Ga2O3 with an amorphous structure, Ga atom (bonded to 5 O at 1.86 to 2.06 Å), quenched structure 2, no defects by r2SCAN with semicore states (remark: such values missed their lab check; a learned potential made the glass) => C_Q (e²qQ/h) of ⁷¹Ga 7.6 MHz
amorphous In-Ga-Zn oxide (In:Ga:Zn = 2:1:1), Ga atom (bonded to 4 O at 1.83 to 1.86 Å), defect-free, quenched sample 5 by r2SCAN with semicore states (remark: such values missed their lab check; a learned potential made the glass) => C_Q (e²qQ/h) of ⁷¹Ga 8.9 MHz
amorphous InGaZnO4 of low density (5.24 g/cm³), Ga atom (with a share of the trapped electrons; neighbours O at 1.85, 1.92 and 1.93 Å; nearest metal Ga at 2.42 Å; 3.63 Å from the defect) at interstitial H (charge -1; as a hydroxyl; nearest metals Zn at 2.5 Å, Ga at 2.7 Å, In at 2.9 Å, Ga at 3.3 Å and Ga at 3.6 Å) by LAK on r2SCAN geometries (remark: such values missed their lab check; a learned potential made the glass; metals trap two of the electrons, and in HSE06 such forms are almost never as stable as charge +1; includes a lasting rearrangement of the glass) => C_Q (e²qQ/h) of ⁷¹Ga -30.8 MHz, asymmetry parameter of the nuclear quadrupole interaction 0.12
a-In–Ga–Zn–O with cation ratio In:Ga:Zn = 1:3:6, Ga atom (neighbours O at 1.85, 1.88 and 1.96 Å; H at 1.55 Å; nearest metal Zn at 2.75 Å; 1.55 Å from the defect) at an O vacancy holding two H (charge 0; as two H on metals; the missing O was bonded to 1 Ga and 3 Zn; nearest metals Zn at 2.0 Å, Zn at 2.1 Å, Ga at 2.6 Å, Zn at 2.8 Å and Zn at 3.3 Å) by r2SCAN (remark: such values missed their lab check; a learned potential made the glass) => C_Q (e²qQ/h) of ⁷¹Ga 30.8 MHz, asymmetry parameter of the nuclear quadrupole interaction 0.83
amorphous In-Ga-Zn oxide (In:Ga:Zn = 2:3:1), Ga atom (bonded to 4 O; 3.56 Å from the defect) at interstitial H (charge -1; as H on metal; nearest metals Zn at 1.6 Å, Ga at 2.6 Å, Ga at 2.7 Å, Ga at 3.1 Å and Ga at 3.1 Å) by r2SCAN (remark: such values missed their lab check; a learned potential made the glass; usually not the lowest form at this charge) => C_Q (e²qQ/h) of ⁷¹Ga -19.8 MHz, asymmetry parameter of the nuclear quadrupole interaction 0.16
a-In–Ga–Zn–O with cation ratio In:Ga:Zn = 2:1:2, Ga atom (bonded to 4 O; to 5 O without the defect; 3.89 Å from the defect) at an O vacancy (charge +2; the missing O was bonded to 2 In, 1 Ga and 1 Zn; nearest metals Zn at 1.9 Å, Ga at 2.0 Å, In at 2.4 Å, In at 2.6 Å and Ga at 3.3 Å) by r2SCAN (remark: such values missed their lab check; a learned potential made the glass) => C_Q (e²qQ/h) of ⁷¹Ga -21.5 MHz, asymmetry parameter of the nuclear quadrupole interaction 0.84
amorphous In-Ga-Zn oxide (In:Ga:Zn = 1:2:1), Ga atom (bonded to 4 O at 1.83 to 1.89 Å) (the higher in coupling of 2 such), defect-free, quenched sample 2 by r2SCAN (remark: such values missed their lab check; a learned potential made the glass) => C_Q (e²qQ/h) of ⁷¹Ga 19.2 MHz, asymmetry parameter of the nuclear quadrupole interaction 0.71
a-In–Ga–Zn–O with cation ratio In:Ga:Zn = 4:2:3, Ga atom (bonded to 4 O; 3.26 Å from the defect) at interstitial H (charge -1; as a hydroxyl; nearest metals Zn at 2.4 Å, Ga at 2.5 Å, Zn at 3.0 Å, In at 3.2 Å and Ga at 3.3 Å) by r2SCAN (remark: such values missed their lab check; a learned potential made the glass; it may ionize in a larger cell; metals trap two of the electrons, and in HSE06 such forms are almost never as stable as charge +1; includes a lasting rearrangement of the glass) => C_Q (e²qQ/h) of ⁷¹Ga 17.5 MHz, asymmetry parameter of the nuclear quadrupole interaction 0.37